Computed values

r2SCAN+SOC run on La₃Cu(110) (P4/mmm, no. 123), film thickness 5.1 Å finished: surface energy = 0.71 J/m2
GAM run on LaRhGeO(100) (P4/nmm, no. 129), film thickness 6.2 Å (remark: doubtful: it includes the strain energy of another functional's geometry) finished: surface energy = 1.03 J/m2
HSE06 run on Mn₂Au₃ (Fmmm, no. 69), neutral Va_Mn, in the manganese-rich limit, using a cell of 30 atoms (remark: doubtful: it includes the strain energy of another functional's geometry) finished: formation energy = 1.08 eV
r²SCAN run on LaCu2F6 (C2/m), (010) surface, 8.1 Å film finished: magnetic moment = 0.11 μB/atom
PBEsol+DMFT run on Mn23C6 (Fm-3m), Re substituting for Mn (12-fold site), 1 in 23 finished: largest lasting moment of a d shell in the paramagnet = 1.270 μB, largest instantaneous moment of a d shell = 2.478 μB
r2SCAN+SOC run on Ta₃Fe (Pm3̄n, no. 223), W_Ta, 1 of 24 replaced finished: density of states within about 0.4 eV of the Fermi level = 0.676 states/eV per atom
HSEsol run on Ba2CaUO6 (P21/c), (010) surface, 9.1 Å film finished: calculated smallest direct gap = 3.434 eV
MACE-MPA-0 (machine-learned potential) run on AgAlO2 (Pna21), (100) surface, 10.7 Å film finished: surface energy = 0.98 J/m2
PBEsol run on MgPbSnS₃ (P3m1, no. 156) finished: elastic constant C44 = 45.52 GPa, Poisson's ratio (Hill average) = 0.285, longitudinal speed of sound in a polycrystal = 4.432 km/s, transverse speed of sound in a polycrystal = 2.431 km/s, elastic Debye temperature = 286.2 K
PBEsol run on LaCo₂Zn₅, (010) surface slab, thickness: approx. 7 Å, indexing: ordered cell (remark: doubtful) finished: density of states within about 0.2 eV of the Fermi level = 0.599 states/eV per atom
SevenNet-0 (machine-learned potential) run on Ba₂Au₂Sn(100) (Immm, no. 71), film thickness 4.8 Å finished: surface energy = 0.35 J/m2
PET-OMat-S (machine-learned potential) run on BeP₂ (C2/c, no. 15) finished: formation energy = -0.36 eV/atom